Simulation summary

Q: What does PBE give for Ge3SiO8 (space group P2) (biaxially strained by +1% in the (001) plane)?
A: The electron band mass is 0.24 m0.